DFT results

Task: estimate the HSE06 on r²SCAN geometries result for a Ga atom (bonded to 5 O; 2.82 Å from the defect) at interstitial H (charge +1; as a hydroxyl; nearest metals Ga at 2.3 Å, Ga at 2.6 Å, Ga at 2.8 Å, Ga at 2.8 Å and Ga at 2.8 Å) in amorphous In-Ga-O with In:Ga = 1:5 (remark: such values missed their lab check; a learned potential made the glass).
Answer: quadrupole coupling C_Q of ⁷¹Ga 15.5 MHz